Calculated properties

DFT-PBEsol predicts that InScY6N8 in No. 12 (under uniaxial strain of +1.5% in the [100] direction) has an electron effective mass of 0.26 m_0.
DFT-PBEsol gives CuAg3S2 in No. 72 an electron effective mass of 0.24 m_0.